First-principles data

Compound & System & Functional & Remark & Binding energy (positive if bound) relative to 2 separate atoms of interstitial H 5.5 Å into the amorphous La2O3 (Fermi level at mid-gap of amorphous La2O3) [eV] \\
\hline
oxygen vacancy with 2 incorporated hydrogen atoms near the interface of amorphous La2O3 on amorphous SiO2 & 1.8 Å into the amorphous La2O3 from interface 1 & HSE06 hybrid DFT & one site in one model; the defect moves or rebonds away from this site; a lower structure may be missing; the passivant doesn't stay bonded at the defect; an unsure charge correction; its depth differs with its charge; includes a wider rearrangement of the stack; not checked against measurements & -0.59 \\